{"compound": "CdBeS2", "space_group": "I-42d, no. 122", "method": "r2SCAN+rVV10", "calculated density [g/cc]": 4.09, "cohesive energy per atom [eV per atom]": 3.82}
{"compound": "Tl2Ba3O6", "space_group": "I4/mmm", "method": "r2SCAN meta-GGA", "calculated density [g/cc]": 7.50, "energy above the lowest-energy combination of other phases [meV atom⁻¹]": 7, "cohesive energy per atom [eV per atom]": 4.43}
{"compound": "Si3C2", "space_group": "Pnna, no. 52", "method": "r2SCAN meta-GGA", "calculated density [g/cc]": 2.88, "energy above the lowest-energy combination of other phases [meV atom⁻¹]": 163, "cohesive energy per atom [eV per atom]": 5.92}
{"compound": "K2B4C5N3", "space_group": "Amm2, no. 38", "method": "r2SCAN+rVV10", "calculated density [g/cc]": 1.70, "energy above the lowest-energy combination of other phases [meV atom⁻¹]": 40, "cohesive energy per atom [eV per atom]": 6.35, "DOS at the Fermi level [per eV per atom]": 0.10}
{"compound": "Rb3NaSrCl6", "space_group": "R-3c, no. 167", "method": "r2SCAN+rVV10", "calculated density [g/cc]": 2.85, "energy above the lowest-energy combination of other phases [meV atom⁻¹]": 33, "cohesive energy per atom [eV per atom]": 3.63}
{"compound": "zinc gallium selenide (ZnGa2Se4)", "space_group": "C2, no. 5", "method": "r2SCAN+rVV10", "calculated density [g/cc]": 5.21, "energy above the lowest-energy combination of other phases [meV atom⁻¹]": 16, "cohesive energy per atom [eV per atom]": 3.40, "measured": "ZnGa2Se4 (tetragonal): density = 5.13 g/cm³ (directly measured)"}
{"compound": "TiInB", "space_group": "Cm, no. 8", "method": "r2SCAN meta-GGA", "calculated density [g/cc]": 6.42, "cohesive energy per atom [eV per atom]": 5.06, "DOS at the Fermi level [per eV per atom]": 0.278}
{"compound": "ScRhGe", "space_group": "Pnma, no. 62", "method": "r2SCAN meta-GGA", "calculated density [g/cc]": 7.34, "energy above the lowest-energy combination of other phases [meV atom⁻¹]": -61, "cohesive energy per atom [eV per atom]": 5.50, "DOS at the Fermi level [per eV per atom]": 0.34}
{"compound": "Ti11Mo10Al59", "space_group": "P2/m, no. 10", "method": "r2SCAN meta-GGA", "calculated density [g/cc]": 4.20, "energy above the lowest-energy combination of other phases [meV atom⁻¹]": 22, "cohesive energy per atom [eV per atom]": 4.38, "DOS at the Fermi level [per eV per atom]": 0.29}
{"compound": "PbGe24Si11O72", "space_group": "P222", "method": "r2SCAN meta-GGA", "calculated density [g/cc]": 3.45, "cohesive energy per atom [eV per atom]": 5.33}
{"compound": "lead metaborate (PbB2O4)", "space_group": "Pbcn, no. 60", "method": "r2SCAN meta-GGA", "calculated density [g/cc]": 5.55, "energy above the lowest-energy combination of other phases [meV atom⁻¹]": 25, "cohesive energy per atom [eV per atom]": 6.04, "measured": "PbB2O4 (phase not stated): density = 5.6 g/cm³ (293 K)"}
{"compound": "YZr3N4", "space_group": "P6_3/mmc, no. 194", "method": "r2SCAN meta-GGA", "calculated density [g/cc]": 6.90, "energy above the lowest-energy combination of other phases [meV atom⁻¹]": 15, "cohesive energy per atom [eV per atom]": 6.99, "DOS at the Fermi level [per eV per atom]": 0.27}